Simulation summary

When ε-Co in P4132 (under biaxial strain of -1.2% in the (001) plane) is calculated with MACE-MPA-0 (machine-learned potential), the energy relative to the unstrained cell is 3.238 meV/atom and the mean in-plane stress, positive in tension is -3.952 GPa. We ran PBEsol on In3Al2P2N2As in Pm (uniaxial [001] strain of +1%) and found that its energy relative to the unstrained cell is 0.742 meV/atom and its uniaxial stress, positive in tension is 1.290 GPa. We ran MS0 on stannite Cu2CdSnS4 (uniaxial [100] strain of -1%) and found that its energy relative to the unstrained cell is 0.451 meV/atom and its uniaxial stress, positive in tension is -0.456 GPa. We ran PET-MAD-S 1.6 (machine-learned potential) on FrK2NbO4 in I-42m (+3% shear strain between [110] and [001]) and found that its energy relative to the unstrained cell is 0.357 meV/atom and its shear stress is 0.262 GPa. When TiPd3 in Pmmn (under biaxial strain of +3% in the (001) plane) is calculated with MACE-MPA-0 (machine-learned potential), the energy relative to the unstrained cell is 21.00 meV/atom and the mean in-plane stress, positive in tension is 6.946 GPa. We ran PET-OMat-S (machine-learned potential) on Fe3CoPt4Ni4 in Pmm2 (+1.8% [001]/[100] shear strain) and found that its energy relative to the unstrained cell is 1.610 meV/atom and its shear stress is 2.237 GPa. When Cu4AlGa2BS8 in C2 (under biaxial strain of -0.5% in the (001) plane) is calculated with PBEsol, the energy relative to the unstrained cell is 0.509 meV/atom and the mean in-plane stress, positive in tension is -0.884 GPa. We ran BLYP on CuGaSi2O6 in R3 (+1% biaxial strain in the (0001) plane) and found that its energy relative to the unstrained cell is 2.672 meV/atom and its mean in-plane stress, positive in tension is 4.277 GPa. When GeSb6S10 in R-3m (under biaxial strain of -3% in the (0001) plane) is calculated with rev-vdW-DF2, the energy relative to the unstrained cell is 15.45 meV/atom and the mean in-plane stress, positive in tension is -3.522 GPa. When Pt4Cu3Al in I4/mmm (under biaxial strain of +2% in the (001) plane) is calculated with EAM (force field) (remark: doubtful: it relaxed to a cell whose proportions differ from the given one's by over 8%), the energy relative to the unstrained cell is 4.588 meV/atom and the mean in-plane stress, positive in tension is 2.674 GPa. We ran WC on CrSi2 in Fddd (+3.38% [010]/[100] shear strain) and found that its energy relative to the unstrained cell is 7.269 meV/atom and its shear stress is 5.910 GPa. We ran PET-OMat-S (machine-learned potential) on chalcopyrite CdSiAs2 (under biaxial strain of -0.75% in the (100) plane) and found that its energy relative to the unstrained cell is 0.698 meV/atom and its mean in-plane stress, positive in tension is -0.630 GPa. We ran PET-MAD-S 1.6 (machine-learned potential) on LaYSn2Sb2O12 in P31m (under biaxial strain of +1.5% in the (0001) plane) and found that its energy relative to the unstrained cell is 5.378 meV/atom and its mean in-plane stress, positive in tension is 4.150 GPa. When MoO3 in Cmcm (under biaxial strain of -0.8% in the (100) plane) is calculated with r2SCAN+rVV10, the energy relative to the unstrained cell is 1.423 meV/atom and the mean in-plane stress, positive in tension is -1.852 GPa. When CO2 phase I (uniaxial [110] strain of -1.5%) is calculated with PET-OMat-S+D3(BJ) (machine-learned potential), the energy relative to the unstrained cell is 0.088 meV/atom and the uniaxial stress, positive in tension is -0.126 GPa. When SrCu2Se4 in I41/a (under biaxial strain of +3.6% in the (001) plane) is calculated with optPBE-vdW, the energy relative to the unstrained cell is 8.022 meV/atom and the mean in-plane stress, positive in tension is 1.439 GPa. We ran r2SCAN+D3(BJ) on MgV2O2F8 in C2/m (under biaxial strain of +1% in the (001) plane) and found that its energy relative to the unstrained cell is 0.374 meV/atom and its mean in-plane stress, positive in tension is 0.811 GPa. When YSc3In2N6 in Amm2 (under biaxial strain of -3.6% in the (001) plane) is calculated with PET-OMAD-S (machine-learned potential), the energy relative to the unstrained cell is 36.86 meV/atom and the mean in-plane stress, positive in tension is -13.53 GPa. When Li3PSe4 in Pmn21 (-2.4% (010) biaxial strain, out-of-plane dimension fixed) is calculated with r²SCAN (remark: doubtful: two programs disagree under PBEsol), the energy relative to the unstrained cell is 5.504 meV/atom. When Cd2Zn5Te7 in R3m (under biaxial strain of -0.5% in the (0001) plane) is calculated with r²SCAN, the energy relative to the unstrained cell is 0.491 meV/atom and the mean in-plane stress, positive in tension is -0.458 GPa. We ran r²SCAN on GaNbO4 in C2/m (under biaxial strain of +4.5% in the (001) plane) and found that its energy relative to the unstrained cell is 48.95 meV/atom and its mean in-plane stress, positive in tension is 12.38 GPa. When scheelite-type KTcO4 (under biaxial strain of -0.8% in the (001) plane) is calculated with PET-OMat-S (machine-learned potential), the energy relative to the unstrained cell is 0.226 meV/atom and the mean in-plane stress, positive in tension is -0.258 GPa. When Ti4InAs3 in P63/mmc (+3% biaxial strain in the (11-20) plane, other dimensions held) is calculated with PET-OMat-S (machine-learned potential), the energy relative to the unstrained cell is 21.39 meV/atom and the mean in-plane stress, positive in tension is 5.770 GPa. When Bi6S2Te7 in C2/m (under biaxial strain of -1.5% in the (100) plane) is calculated with r2SCAN+D3(BJ), the energy relative to the unstrained cell is 3.534 meV/atom and the mean in-plane stress, positive in tension is -1.117 GPa. When TiNbN2 in P4/mmm (-1.6% biaxial strain in the (001) plane) is calculated with HSE06 (remark: doubtful), the energy relative to the unstrained cell is 14.78 meV/atom. When NbRh5 in Cmmm (-0.8% biaxial strain in the (010) plane) is calculated with MACE-MPA-0 (machine-learned potential), the energy relative to the unstrained cell is 2.289 meV/atom and the mean in-plane stress, positive in tension is -3.157 GPa. When La2InO2 in I4/mmm (+0.8% biaxial strain in the (001) plane) is calculated with PET-OMAD-S (machine-learned potential), the energy relative to the unstrained cell is 1.282 meV/atom and the mean in-plane stress, positive in tension is 1.117 GPa. We ran CHGNet 0.3.0 (machine-learned potential) on TaMoAuAl5 in Pmm2 (+1% biaxial strain in the (100) plane) (remark: doubtful: it relaxed to a cell whose proportions differ from the given one's by over 8%) and found that its energy relative to the unstrained cell is 0.448 meV/atom and its mean in-plane stress, positive in tension is 0.460 GPa. We ran SevenNet-0 (machine-learned potential) on Pd2Si in P-62m (uniaxial strain ∥ [11-20]: +1.5%, transverse dimensions constant) and found that its energy relative to the unstrained cell is 2.019 meV/atom and its uniaxial stress, positive in tension is 2.889 GPa. We ran PET-OMat-S (machine-learned potential) on Sb4Te3 in R-3m (+3.6% [11-20]/[0001] shear strain) and found that its energy relative to the unstrained cell is 2.081 meV/atom and its shear stress is 0.571 GPa. We ran r²SCAN on Ba3SrCu4O8 in Cm (under biaxial strain of +2% in the (010) plane) (remark: doubtful) and found that its energy relative to the unstrained cell is 6.302 meV/atom. We ran PBEsol on BiSbO2Se in Cmmm (under biaxial strain of -1.5% in the (001) plane) and found that its energy relative to the unstrained cell is 4.859 meV/atom and its mean in-plane stress, positive in tension is -2.970 GPa.